Calculated properties

- sulvanite-type Cu3TaSe4 (P-43m), temperature: 300, bands: hse06, doping: 19: Boltzmann transport with scattering in proportion to the density of states (r²SCAN's bands fitted to HSE06's, without spin-orbit coupling) S (n$_e$ = 10¹⁹ cm⁻³, T = 300 K, τ⁻¹ ∝ DOS) -368 uV/K, Seebeck coefficient at 300 K and a hole concentration of 10¹⁹ cm⁻³ (scattering rate proportional to the DOS) 324 uV/K
- BeO (beryllia) (Pnnm), temperature: 300, bands: hse06, doping: 19: Boltzmann transport with scattering in proportion to the density of states (r²SCAN's bands fitted to HSE06's, with spin-orbit coupling) S (n$_e$ = 10¹⁹ cm⁻³, T = 300 K, τ⁻¹ ∝ DOS) -186 uV/K, Seebeck coefficient at 300 K and a hole concentration of 10¹⁹ cm⁻³ (scattering rate proportional to the DOS) 296 uV/K
- LuHI$_2$ (R3m), temperature: 300, doping: 19: scattering in proportion to the density of states in r²SCAN with spin-orbit coupling S (n$_e$ = 10¹⁹ cm⁻³, T = 300 K, τ⁻¹ ∝ DOS) -416 uV/K, Seebeck coefficient at 300 K and a hole concentration of 10¹⁹ cm⁻³ (scattering rate proportional to the DOS) 305 uV/K
- ZnAuPS4 (I-4), temperature: 300, doping: 19: scattering in proportion to the density of states in r²SCAN S (n$_e$ = 10¹⁹ cm⁻³, T = 300 K, τ⁻¹ ∝ DOS) -112 uV/K, Seebeck coefficient at 300 K and a hole concentration of 10¹⁹ cm⁻³ (scattering rate proportional to the DOS) 334 uV/K
- ordered ZrSe$_{1.5}$S$_{1.5}$ (Pm), temperature: 300, bands: hse06, doping: 19: Boltzmann transport with scattering in proportion to the density of states (r²SCAN's bands fitted to HSE06's, without spin-orbit coupling) S (n$_e$ = 10¹⁹ cm⁻³, T = 300 K, τ⁻¹ ∝ DOS) -269 uV/K, Seebeck coefficient at 300 K and a hole concentration of 10¹⁹ cm⁻³ (scattering rate proportional to the DOS) 226 uV/K
- AgAl$_2$PSe$_2$ (I-4m2), temperature: 300, doping: 19: scattering in proportion to the density of states in r²SCAN with spin-orbit coupling S (n$_e$ = 10¹⁹ cm⁻³, T = 300 K, τ⁻¹ ∝ DOS) -104 uV/K, Seebeck coefficient at 300 K and a hole concentration of 10¹⁹ cm⁻³ (scattering rate proportional to the DOS) 307 uV/K
- KLiS (P4/nmm), temperature: 300, doping: 19: scattering in proportion to the density of states in r²SCAN S (n$_e$ = 10¹⁹ cm⁻³, T = 300 K, τ⁻¹ ∝ DOS) -138 uV/K, Seebeck coefficient at 300 K and a hole concentration of 10¹⁹ cm⁻³ (scattering rate proportional to the DOS) 429 uV/K
- YHPo (P-6m2), temperature: 300, bands: hse06, doping: 19: Boltzmann transport with scattering in proportion to the density of states (r²SCAN's bands fitted to HSE06's, without spin-orbit coupling) S (n$_e$ = 10¹⁹ cm⁻³, T = 300 K, τ⁻¹ ∝ DOS) -86 uV/K, Seebeck coefficient at 300 K and a hole concentration of 10¹⁹ cm⁻³ (scattering rate proportional to the DOS) 93 uV/K